Within PET-OMat-S (machine-learned potential), As2 Mo1 (space group Cmc2_1) (+1% isotropic strain within the (001) plane) is found to have a strain energy per atom of 2.766 meV/atom and a direction-averaged in-plane stress σip (positive for tension) of 2.500 GPa.